compound  symmetry  theory  calculated band gap [eV]
Nb-Mo-Pt-Al compound NbMo5PtAl  Pmm2, orthorhombic  HSE12s+SOC  0.0